Simulation summary

V4O7 in P-1; an independent-particle absorption spectrum (r²SCAN+U); limiting solar efficiency of a film 100 nm thick 3.3 %